First-principles data

## the gas-phase ligand exchange HfI4 + SiH2Cl2 → HfHI3 + SiHCl2I
ωB97M-V//ωB97X-D3(BJ) results
remark: not checked against measurements; the saddle lies below the separated products
enthalpy of activation at 298 K (singlet pathway, from separated reactants): 98.9 kJ/mol

## initially adsorbate-free bixbyite Y2O3(111) with 3.1 O per nm² swapped for S, cell area 1.94 nm²
HSE06//r2SCAN+rVV10 results
change in the vacuum level from the unmodified surface, with potentials aligned deep in the slab: 1.89 eV

## CoAl(001)/BaTiO3(001)/CoAl(001) capacitor (P4mm film, Co-terminated electrodes) under short-circuit boundary conditions, monodomain ferroelectric of 17 cation planes with TiO2 terminations, CsCl-type CoAl epitaxially strained to it, atomically sharp interfaces
self-consistent HSE06 on r2SCAN+rVV10 geometries results
remark: not checked against measurements; carriers spilled into the film in r2SCAN+rVV10, so barriers and fields reflect a pinned band edge, not the interface; a hybrid is unreliable in the metal
out-of-plane internal field E_int in the film (positive if parallel to the polarization): -2.2 MV/cm

## O2* dissociation to 2 O* on Ru(10-15) + 1.2 dmbd/nm², 1.69 nm² cell, dmbd: 2,3-dimethylbutadiene
rev-vdW-DF2 results
remark: this method missed its lab check on clean surfaces' barriers; an adsorbed state may be short-lived; it may split as it lands
forward activation barrier from the adsorbed reactant: 0.01 eV

## wurtzite GaN (P63mc), Ce on Ga's site, charge +1, no free-carrier scattering, 1e20 defects/cm³, averaged over directions
PBEsol (partly with r2SCAN force constants) + T-matrix and Boltzmann transport results
remark: the same calculation in r2SCAN missed its lab check on dopants that give free carriers
κ_lat at 300 K with the defects modeled as pure mass disorder: 137 W/(m K)

## layered hexagonal phase of GaN containing lithium at 12.5% and phosphorus at 12.5% of the cation sites, constrained to stay flat, stress-free, Ga36Li6P6N48 SQS supercell, one configuration
HSE06 on r2SCAN+rVV10 geometries results
remark: this method missed its lab check
calculated band gap E_g (counting any defect levels): 1.66 eV

## amorphous mixed oxide of indium, gallium and zinc in the atomic proportions 3:2:1, In atom (with a share of the trapped electrons; neighbours O at 2.17, 2.18, 2.23, 2.25 and 2.27 Å; nearest metal Ga at 2.70 Å; 4.92 Å from the defect) at an O vacancy holding one H (charge -1; as H on metal; the missing O was bonded to 1 In and 2 Ga; nearest metals Ga at 1.8 Å, In at 2.4 Å, Ga at 2.8 Å, In at 3.4 Å and Ga at 3.5 Å)
HSE06 ΔSCF on r2SCAN geometries results
remark: not checked against measurements; a learned potential made the glass; it may ionize in a larger cell; metals trap two of the electrons, and in HSE06 such forms are almost never as stable as charge +1; without the cell's charged background, about 0.2 eV higher per unit of positive charge
indium 3d core-level binding energy minus its mean value in the film without defects: -1.09 eV

## hydroxylated α-Al2O3(0001), with 15.3 bridging OH per nm², band of the Al-O stretch of OH bonded to two Al (mixed with the symmetric Mo-F stretch of F bonded to Mo; 3 modes per cell) at the reacting site after the step O-H* + MoF6 → O-MoF5* + HF, 1.4 nm² cell
PBEsol results
remark: the product may have lower forms
d_avg of the bonds involved in the stretching mode: 1.811 Å

## bare anatase TiO2(101), surface Ti atom (bonded to 5 O and H, and to C of the adsorbate; 0.7 Å below the adsorbate-free surface's top heavy atom) beside intact adsorbed AlEt3, coverage 0.86 per nm²
r2SCAN on r2SCAN+rVV10 geometries results
remark: at best metastable, as a reacted form is lower
atoms-in-molecules (AIM) charge on Ti in the ground state: 2.27 e

## ordered Hf0.5Zr0.5O2 (Pc), complex of a Mg atom occupying a Hf lattice site and an Y atom occupying a Hf lattice site (MgHf–YHf), polar orthorhombic phase, Hf and Zr in alternate (001) planes, charge 0, spin 1/2, about C1 symmetry, nucleus: Y with 7 O at 2.14 to 3.00 Å, part of the defect, 4.48 Å from the atom with the most spin
DD-PBE0 on HSE06 geometries results
remark: a lower, rearranged state exists; the isotropic part lacks core polarization
⁸⁹Y Fermi contact coupling a_iso: 0.05 MHz
A_dip(⁸⁹Y) (A∥ = A_iso + 2A_dip): -0.10 MHz

## dehydrated a-SiO2 (strained, exposed Si sites, 1.4 free OH nm⁻²), C atom (bonded to 3 H and C; one of 3 alike) of intact adsorbed (3-aminopropyl)triethoxysilane, at a coverage of 0.69/nm²
r2SCAN ΔSCF on r2SCAN+rVV10 geometries results
remark: not checked against measurements; one small patch, and a learned potential made the glass; the surface is metastable, as it has a lower form
core-level C 1s binding-energy shift (relative to C bonded to 3 H and C in gaseous APTES): 0.63 eV
initial-state part of the C 1s shift (relative to C bonded to 3 H and C in gaseous APTES): 1.22 eV
final-state (screening) part of the C 1s shift (relative to C bonded to 3 H and C in gaseous APTES): -0.59 eV

## reaction Al(Me-amd)I2* → AlI2* + Me-amd* on Al/Cu-terminated θ-CuAl2(101), Me-amd: N,N'-dimethylacetamidinate
RPBE//rev-vdW-DF2 results
remark: this method puts whole depositions too far uphill
ΔE_r (each adsorbed species calculated separately): 0.13 eV

## amorphous mixed oxide of indium, gallium and zinc in the atomic proportions 3:1:1, H atom (neighbours Zn at 1.72 Å (which has 4 O), In at 1.76 Å (4 O); nearest O at 2.22 and 2.64 Å) at interstitial H (charge -1; as H on metal; nearest metals Zn at 1.7 Å, In at 1.8 Å, Zn at 2.8 Å, Ga at 3.1 Å and In at 3.2 Å)
r²SCAN results
remark: such values missed their lab check, which had only other elements; a learned potential made the glass; usually not the lowest form at this charge
electric quadrupole coupling constant C_Q of the ²H nucleus: 0.068 MHz
quadrupolar asymmetry parameter η_Q: 0.32

## 3C-carborundum, complex of a P atom occupying a Si lattice site and a Si vacancy defect (PSi–VSi), 3C polytype, charge -1, spin 1, about Cs symmetry, nucleus: Si with 4 C at 1.83 to 1.91 Å, 3.66 Å from the atom with the most spin, mean of 2 alike
PBEsol on HSE06 geometries results
Voronoi atomic spin population ρ: 0.014 electrons

## atomic O adsorbed on Ir(211) precovered with 1.6 (MeCp) per nm², 1.82 nm² cell
optB88-vdW//rev-vdW-DF2 results
remark: the same calculation in rev-vdW-DF2 missed its lab check on clean surfaces; the clean surface's cell may differ in width
adsorption energy relative to that on the clean surface (positive = destabilized): -0.02 eV

## Si dangling bond with three O back-bonds near the nitrided SiO2/Si0.75Ge0.25(110) interface, with the Si0.75Ge0.25 strained to Si, 6.1 Å into the amorphous SiO2 from interface 1, total charge 0, reaction: Si• + H2O → Si-OH + H
r²SCAN results
remark: one path at one site in one model; the bonds that change differ from those named; only one step of a longer route, starting from an intermediate; the products have a lower arrangement; not checked against measurements
FS energy referenced to the separated reactants, neutral dangling bond and gas-phase H2O: -0.67 eV

## CoSi2 (cobalt disilicide) (Fm-3m), fluorite, sheared on the (110) plane in the [1-10] direction, all other stresses relaxed to zero
r²SCAN results
strain normal to the shear plane at 1.4% shear strain: 0.0 %
strain normal to the shear plane at 3.5% shear strain: 0.1 %
strain normal to the shear plane at 7% shear strain: 0.3 %
strain normal to the shear plane at 10.5% shear strain: 0.7 %
strain normal to the shear plane at 14% shear strain: 1.0 %
strain normal to the shear plane at 17.5% shear strain: 1.5 %

## m-HfO2(-111) bearing 2.3 nm⁻² terminal and 2.3 nm⁻² bridging OH, then with F substituted for OH at 3.1 nm⁻², recoil ejection of HfF from the surface, HfF kicked as a whole normal to and out of the surface, 5 Hf-O and 1 Hf-F bonds to the surface, Hf lying 1.85 Å below the top atom, 1.31 nm² lateral cell, 0 K
r2SCAN molecular dynamics results
remark: not checked against measurements
estimated outward kinetic energy E_k retained by HfF2O after ejection by a recoil of 24.96 eV: 4.14 eV
estimated outward kinetic energy E_k retained by HfF2O after ejection by a recoil of 29.09 eV: 8.52 eV

## bare W(110), F atom (bonded to W; F-W 1.87 Å) of intact adsorbed WF6, coverage 0.88 per nm²
RPBE ΔSCF on r2SCAN+rVV10 geometries results
remark: not checked against measurements; at best metastable, as a reacted form is lower; a charge-transfer final state, so the main line may lie higher
F 1s BE shift (after adding the work function of the surface without adsorbates, reference: F attached to W in WF6 vapor): -4.53 eV

## VSi2 (vanadium disilicide) (P6_222), C40, [01-10](0001) shear, all other σ_ij = 0
r²SCAN results
strain normal to the shear plane at 1.4% shear strain: 0.0 %
strain normal to the shear plane at 3.5% shear strain: 0.1 %
strain normal to the shear plane at 7% shear strain: 0.2 %
strain normal to the shear plane at 10.5% shear strain: 0.5 %
strain normal to the shear plane at 14% shear strain: 0.9 %
strain normal to the shear plane at 17.5% shear strain: 1.4 %

## monoclinic HfO2(010) film with Mo(110) top and bottom electrodes and 5.6 × 10¹⁴ cm⁻² of extra oxygen, O atom (bonded to 1 Hf at 1.97 Å and 2 Mo at 2.00 to 2.08 Å; 4.1 Å from the defect's centre; 1.2 Å outside the electrode's outer plane) at Al on Hf's site (3.3 Å into the monoclinic HfO2(010) from the electrode's outer plane) in a stack
PBEsol ΔSCF on r2SCAN geometries results
remark: atoms' shifts narrowly missed their lab check; one small model of the interface; atoms move off their sites
E_B(O 1s, with defect) − E_B(O 1s, same atom without defect): 0.39 eV
O 1s initial-state shift referenced to the same atom without the defect: 0.57 eV
final-state (screening) contribution to the O 1s binding energy shift relative to the same atom in the defect-free structure: -0.18 eV

## NiCl2 + SiH2Cl2 → NiHCl + SiHCl3 (gas-phase ligand exchange)
transition-state theory with Eckart tunneling on PBE0-D3(BJ)//ωB97X-D3(BJ) (ωB97X-V for some structures) results
remark: not checked against measurements
log10(k_∞/cm³ molecule⁻¹ s⁻¹) at 100 °C: -18.8
log10(k_∞/cm³ molecule⁻¹ s⁻¹) at 200 °C: -17.7
log10(k_∞/cm³ molecule⁻¹ s⁻¹) at 300 °C: -17.0
log10(k_∞/cm³ molecule⁻¹ s⁻¹) at 400 °C: -16.5

## Pd migration in bulk Rh
r²SCAN results
remark: this method missed its lab check
activation energy for diffusion (including any defect formation energy): 3.57 eV

## amorphous Ga-Zn oxide (Ga:Zn = 2:1), Ga atom (with a share of the trapped electrons; neighbours O at 1.87, 1.95 and 2.01 Å; nearest metal Zn at 2.49 Å; 1.68 Å from the defect) at an O vacancy (charge 0; the missing O was bonded to 2 Ga and 1 Zn; nearest metals Zn at 1.6 Å, Ga at 1.7 Å, Ga at 2.4 Å, Ga at 3.1 Å and Ga at 3.2 Å)
HSE06 on r2SCAN geometries results
remark: such values missed their lab check; a learned potential made the glass
quadrupole interaction constant C_Q of the ⁷¹Ga nucleus: -32.6 MHz
quadrupolar asymmetry parameter η_Q: 0.53